DFT results

With GGA-PBEsol, we obtain for the Hg<sub>Ga</sub> defect in GaAl<sub>5</sub>N<sub>3</sub>P<sub>3</sub> (space group No. 156) (substituted fraction x = 1/4) a calculated E<sub>gap</sub> (HOMO-LUMO) of 0.000 eV.
With r²SCAN, we obtain for MgMoFe<sub>4</sub> (space group No. 216) (remark: doubtful) a lattice constant a of 6.825 Å.
Calculations on La4SnPbO10 (space group P2/m) with HISS yield a calculated E<sub>g</sub> of 3.71 eV.
Calculations on the AgSnInSe<sub>3</sub>(110) surface (space group No. 63) (11.3-Å-thick slab) with LDA yield an electron affinity (EA) of 5.14 eV.
Calculations on the neutral Te<sub>i</sub> defect in MgCd<sub>2</sub>Se<sub>2</sub>Te (space group No. 156) (24-atom simulation cell, with respect to the elemental phases) with GGA-PBEsol yield an E<sub>form</sub> of 1.92 eV.
With GGA-PBEsol, we obtain for the (10-10) surface of Ca2Pd6Sb3 (space group P-62m) (13.2 Å film) a work function of 3.94 eV.
Calculations on the Se<sub>I</sub> defect (site 3 of 4) in I (space group No. 5) (substituted fraction x = 1/24) with rVV10 yield a substitution energy of 0.88 eV.
With r²SCAN, we obtain for HfMoN (space group No. 129) a cell volume per atom of 13.1 Å³ per atom.
Calculations on LaAuCu<sub>2</sub> (space group No. 63) with PET-MAD-S 1.6 (machine-learned potential) yield a cell volume per atom of 19.1 Å³ per atom.
Calculations on the Ga<sub>Sn</sub> defect (next to 3 Ge and 1 Sn) in Sn<sub>5</sub>SiGe<sub>6</sub> (space group No. 1) (substituted fraction x = 1/10) with rev-vdW-DF2 (remark: doubtful: it includes the strain energy of another functional's geometry) yield a substitution energy of -0.14 eV.
Calculations on WMoS<sub>2</sub>Se<sub>2</sub> (space group No. 10) with vdW-DF2 yield a hole effective mass (harmonic mean over directions) of 0.943 mₑ.
With GGA-PBEsol, we obtain for the Ag<sub>7</sub>Al<sub>3</sub>(110) surface (space group No. 25) (9.4-Å-thick slab) a surface energy γ of 0.89 J m-2.